{"compound": "a free-standing (001) film of 6 cation layers cut from polar orthorhombic (Pca21) ZrO2", "system": "polar axis c, 1×2 cell, with 2 × (OH⁻ added on the positive face and H⁺ added on the negative face), doped with 2 Y for Zr and 1 O vacancy per 53 Å² cell, dopants in the middle layers", "method": "r2SCAN+rVV10", "remark": "not checked against measurements; the doped film is only metastable; sensitive to the arrangement of H; the k-mesh can miss a band edge", "ionisation energy of the positively polarised face [eV]": 6.57, "VBM depth below the vacuum level of the negative polar face [eV]": 7.05, "electron affinity χ of the positively poled surface [eV]": 2.58, "E_vac − E_CBM at the negative polar face [eV]": 3.06, "computed bandgap energy (counting any surface states) [eV]": 3.99}
{"compound": "reaction MoH2Cp2* → MoH2(cyclo[CCHCHCHCH])(Cp)* + H* on Mo(321) precovered with 10.8 O per nm²", "system": "surface cell area 1.67 nm²", "method": "RPBE//rev-vdW-DF2", "remark": "the barrier may be too low, as DFT didn't follow the whole path; the path may rise further; only an estimate, as no saddle converged", "transition-state energy relative to the gas-phase reactant [eV]": 1.41}
{"compound": "bare Cu(100)", "system": "surface Cu atom (bonded to 8 Cu, and to N of the adsorbate; 0.2 Å above the adsorbate-free surface's top heavy atom; one of 2 alike) beside intact adsorbed SiMe2(NMe2)2, coverage 0.99 per nm²", "method": "r2SCAN ΔSCF on r2SCAN+rVV10 geometries", "remark": "its lab check passed, but had no case like this", "EB(Cu 2p3/2) (EF = 0, calibrated to one experimental line) [eV]": 932.39, "Cu 2p3/2 binding energy shift relative to the substrate peak [eV]": -0.41, "initial-state Cu 2p3/2 chemical shift referenced to the substrate signal [eV]": -0.62, "final-state component of the Cu 2p3/2 CLS (referenced to the substrate line) [eV]": 0.21}
{"compound": "the transition state of the gas-phase ligand exchange Rh(acac)(cod) + SiCl4 → Rh(cod)Cl + SiCl3OC(CH3)(CHC(CH3)(O))", "system": "singlet path, step 2 of 2; acac: acetylacetonate, cod: 1,5-cyclooctadiene", "method": "ωB97X-D3(BJ)", "distance between the Si and O atoms that become bonded in the reaction [Å]": 1.65, "Si-O MBO (bond formed on reaction)": 1.07}
{"compound": "hydroxylated α-Al₂O₃(0001) slab carrying 15.3 bridging OH groups per square nanometer of surface", "system": "Al atom (in AlBr; bonded to Br, and to 3 O of the surface) of the adsorbed product of the step O-H* + O-AlBr2* → (O)2AlBr* + HBr (earlier: AlBr3 monomer binds at O-H and loses Br as HBr), surface concentration Γ = 0.73 nm⁻²", "method": "r2SCAN+rVV10", "remark": "the product may have lower forms", "length of the Al–Br bond [Å]": 2.30, "shortest Al–O bond length to the surface [Å]": 1.72, "max. Al-O bond length (adsorbate-substrate) [Å]": 1.84, "height along the surface normal, measured from the adsorbate-free slab's topmost heavy atom [Å]": 0.6}
{"compound": "amorphous oxide with a metal composition of In:Ga:Zn = 2:1:2", "system": "O atom (neighbours In at 2.09 Å (which has 4 O), In at 2.12 Å (5 O), Zn at 2.17 Å (4 O), In at 2.18 Å (5 O); 2.32 Å from the defect) at an O vacancy (charge +2; the missing O was bonded to 2 In, 1 Ga and 1 Zn; nearest metals Ga at 2.1 Å, Zn at 2.4 Å, In at 2.4 Å, In at 2.7 Å and Ga at 3.0 Å), broadening of 1 eV, energy axis shifted so the ZnO peak matches experiment", "method": "LAK with a full core hole on r2SCAN geometries", "remark": "such values missed their lab check; a learned potential made the glass; includes a lasting rearrangement of the glass", "leading-edge position of the O K-edge XAS at σ_abs = 0.25 Mb [eV]": 531.66, "centre of gravity of the oxygen K-edge X-ray absorption spectrum over 528–548 eV [eV]": 538.29, "X-ray absorption peak energy Ep (O K edge, 1st of 3 peaks) [eV]": 532.8, "E_peak (O K-edge XAS, 2nd of 3 peaks) [eV]": 537.4, "O K-edge absorption peak energy (3rd of 3 peaks) [eV]": 542.6}
{"compound": "CH₃CH₂OH* dissociation to CH₃CH₂O* + H* on CH₃/Ru(0001) with 5.9 CH₃ species/nm²", "system": "surface cell area 1.02 nm²", "method": "harmonic transition-state theory on r2SCAN+rVV10//rev-vdW-DF2", "remark": "the same calculation in rev-vdW-DF2 missed its lab check on clean surfaces' barriers; any barrier to entering the layer is left out", "log₁₀ of the reaction probability per gas-surface collision at 300 °C, without blocking by the layer": -4.3}
{"compound": "the gas-phase silylation Mo((CH3)3CN)2Cl2 + Si2H6 → Mo((CH3)3CN)2(SiH3)Cl + SiH3Cl", "method": "PBE0-D3(BJ)//ωB97X-D3(BJ)", "remark": "not checked against measurements", "activation enthalpy ΔH‡ at 298 K for the singlet pathway from isolated reactants [kJ/mol]": 108.2}